| formula | space group | system | experimental value | functional | result |
|---|---|---|---|---|---|
| lithium zinc phosphide Li7Zn2P | R3m, no. 160 | - | - | DFT (PBEsol) | total magnetic moment per atom 0.0 μB per atom |
| calcium magnesium sulfide CaMg3S4 | R-3m, no. 166 | - | - | r2SCAN meta-GGA | total magnetic moment per atom 0.0 μB per atom |
| sodium lithium oxide NaLiO | P4/nmm, no. 129 | - | - | r2SCAN meta-GGA | density ρ 2.36 g/cm³; decomposition energy (negative if stable) 82 meV atom⁻¹; cohesion energy 3.42 eV atom⁻¹ |
| intermetallic MgCoGa4 | Pmma, no. 51 | - | - | r2SCAN+rVV10 | formation enthalpy -0.2 eV atom⁻¹ |
| Mg3BaGeN4 | P-1, no. 2 | - | - | HSE06 hybrid DFT | calculated smallest direct band-gap energy Eg,dir 3.65 eV |
| indium nitride InN | P4/nmm, no. 129 | - | InN (P63mc): cohesive energy 3.86 eV per atom (heats of formation); InN (wurtzite, P63mc): density 6810 kg/m³ (300 K) | r2SCAN+rVV10 | density ρ 7.19 g/cm³; cohesion energy 3.24 eV atom⁻¹; DOS(EF) 0.008 per eV per atom |
| titanium sulfide Ti20S21 | Imm2, no. 44 | - | - | r2SCAN+rVV10 | energy of exfoliation 38.9 meV/Å^2; exfoliation energy without dispersion correction 13.8 meV/Å^2 |
| NaSc6N2 | P-3m1 | - | - | r2SCAN meta-GGA | formation enthalpy -0.9 eV atom⁻¹ |
| cesium thallium bismuth selenide Cs2TlBiSe3 | P213, no. 198 | - | - | r2SCAN+rVV10 | modulus of rigidity 7 GPa; modulus of elasticity 16 GPa |
| zinc beryllium selenide ZnBe4Se5 | Cmc21, no. 36 | - | - | r2SCAN meta-GGA | r2SCAN high-frequency relative permittivity 5.74 |
| intermetallic Rh4SnBi | Pmn21, no. 31 | - | - | r2SCAN+rVV10 | density ρ 12.59 g/cm³; decomposition energy (negative if stable) 86 meV atom⁻¹; cohesion energy 5.07 eV atom⁻¹; DOS(EF) 0.82 per eV per atom |
| nickel aluminum silicide Ni3Al2Si3 | Pmmn, no. 59 | (101) facet, no spin | - | r2SCAN meta-GGA | electron work function 4.9 eV |
| barium scandium iridium oxide Ba15Sc16Ir4O45 | P1, no. 1 | - | - | r2SCAN meta-GGA | total magnetic moment per atom 0.0 μB per atom |
| titanium tantalum carbide Ti3TaC4 | C2/m, no. 12 | - | - | r2SCAN meta-GGA | total magnetic moment per atom 0.0 μB per atom |
| intermetallic Pd2InAl | P4/mmm, no. 123 | - | - | r2SCAN meta-GGA | mean atomic volume 16 A^3/atom |
| intermetallic SrCoAl4 | Pmma, no. 51 | - | - | DFT (PBEsol) | density ρ 3.84 g/cm³; decomposition energy (negative if stable) 11 meV atom⁻¹; DOS(EF) 0.36 per eV per atom |
| GdCr7N16 | P-6m2 | (20-21) surface, another cut | - | r2SCAN meta-GGA | specific surface energy 0.9 J m⁻² |
| gallium aluminum selenide GaAlSe3 | C2/m, no. 12 | - | - | rev-vdW-DF2 | total magnetic moment per atom 0.0 μB per atom |
| intermetallic LaAu2Cd8In | I41/amd, no. 141 | - | - | r2SCAN meta-GGA | mean atomic volume 22 A^3/atom |
| zinc tin nitride ZnSnN2 | P-4m2, no. 115 | - | - | r2SCAN+rVV10 | density ρ 6.59 g/cm³; decomposition energy (negative if stable) 10 meV atom⁻¹; cohesion energy 3.80 eV atom⁻¹ |
| Mo2SiSe2S4 | P21/c, no. 14 | - | - | r2SCAN meta-GGA | mean atomic volume 24 A^3/atom |
| Ba2AsF | Pnma, no. 62 | - | - | HSE06+D3 | total magnetic moment per atom 0.0 μB per atom |
| CsW2O6 | Fd-3m | (111) surface | - | r2SCAN meta-GGA | specific surface energy 0.7 J m⁻² |
| scandium chromium tantalum oxide ScCrTa2O8 | Imm2, no. 44 | - | - | HSE06 hybrid DFT | calculated Eg 3.9 eV |